Simulation summary

Ba24AuZr5O36 (P-1) by r2SCAN => Debye mean of the sound speeds 2.74 km/s, highest sound speed in any direction 5.47 km/s, lowest sound speed in any direction 2.24 km/s, acoustic impedance of a polycrystal 28.7 MRayl, least lattice thermal conductivity at 300 K by Cahill's model 0.71 W/(m K)